Calculated properties

Crystal; Symmetry; Case; Method; Result
Rb2NiH4; I4/mmm; (100) surface, 8.8 Å film; PBEsol; IP 3.3 eV
Cu₃VSe₂Te₂; Cmm2; -; LDA; "calculated maximum gap around the Fermi energy 0.496 eV; calculated HOMO-LUMO energy gap ΔEHL 0.496 eV"